crystal & symmetry & system & method & remark & result \\
\hline
YThN2 & P4/mmm & (001) surface & r2SCAN & - & surface energy 1.2 J/m² \\
orthorhombic Ag$_{3}$PS$_{4}$(010)/tetragonal Cs$_{2}$HgO$_{2}$(101) stack & - & - & r2SCAN+rVV10 & - & work of separation 0.199 J/m²; shortest distance across 3.52 Å; interface dipole 0.737 eV \\
orthorhombic Ca$_{2}$SnO$_{4}$(101)/orthorhombic BaTiO$_{3}$(010) heterojunction & - & - & r2SCAN+rVV10 with HSE06 band edges & - & valence offset (film less substrate) 0.0401 eV; conduction offset (film less substrate) 0.999 eV \\
AlGaAs (62.5% Al)–GaPSb (31.25% Sb) heterointerface on a (001) AlAs substrate & - & - & HSE06 with spin–orbit coupling & - & electron barrier from the first layer into the second -0.00519 eV; hole barrier from the first layer into the second -0.528 eV; calculated first layer's gap 1.96 eV; calculated second layer's gap 1.43 eV \\
orthorhombic GeAsSe(001)/orthorhombic ZnSiN$_{2}$(010) heterojunction & - & - & r2SCAN+rVV10 with HSE06 band edges & - & valence offset (film less substrate) 0.224 eV; conduction offset (film less substrate) -2.38 eV \\
1L-WSi$_{2}$N$_{4}$/1L-ZrSe$_{3}$ & - & - & r2SCAN+rVV10 with HSE06 band edges & this method failed a lab check: barrier for holes & hole barrier from the lower sheet into the upper -0.0964 eV \\
cubic HfC(100) contact on rhombohedral RbPrSe$_{2}$(10$\bar{1}$4) & - & - & r2SCAN+rVV10 with HSE06 band edges & this method failed a lab check: a barrier's change between two metals on one substrate; 4f levels left out & electron barrier 1.26 eV; hole barrier 1.25 eV \\
Im-3m Ta(100) on Fm-3m CaF2(111), fit 2 & - & - & r2SCAN+rVV10 & this method failed a lab check: work of separation & work of separation 0.881 J/m² \\